Calculated properties

formula	space group	case	method	specific surface energy [J m-2]
CuHgInTe3	Cm	(31-2) surface	r2SCAN+rVV10	0.4